With transition-state theory on ωB97M-V//r2SCAN+rVV10, we obtain for the reaction [C2H3O2]* + HfCl4 → Cl* + [C2H3O2]HfCl3 at a full inhibitor layer of acetic acid (bound by AcOH + NH2* → C2H3O2* + NH3; 4.3 per nm²), less one molecule per cell, on amorphous Si3N4 with 4.3 NH2 and 4.3 NH per nm² (1.16 nm² cell, gas at 10 Pa) (remark: not checked against measurements; its edge-sharing tetrahedra may be unusually reactive; one patch of a glass that a learned potential made; the slab has a lower form; with estimated vibrations) a log10 of the net rate per site in s⁻¹, ignoring competing reactions (150 °C) of -15.6, a log10 of the net rate per site in s⁻¹, ignoring competing reactions (250 °C) of -10.1 and a log10 of the net rate per site in s⁻¹, ignoring competing reactions (350 °C) of -6.4. With transition-state theory on rev-vdW-DF2//r2SCAN+rVV10, we obtain for the reaction [C4H10O3P]* + Mo(PhEt)2 → [C4H10O3P]Mo(PhEt)* + PhEt (Mo(PhEt)2 = bis(ethylbenzene)molybdenum) at a full inhibitor layer of butylphosphonic acid (bound by BuPO3H2 + OH* → PC4H10O3* + H2O; 5.4 per nm²), less one molecule per cell, on a-Al2O3 (7.2 OH/nm²) (1.11 nm² cell, gas at 10 Pa) (remark: not checked against measurements; crowded by its periodic images; from a constrained structure, not a true saddle; one patch of a glass that a learned potential made; the products lie above the transition state; the reference layer relaxed to a lower form; the slab has a lower form; with estimated vibrations) a Arrhenius activation energy of the reaction from the adsorbed state (250 °C) of 2.64 eV and a log10 of the rate constant of the reaction from the adsorbed state in s⁻¹ (250 °C) of -13.2.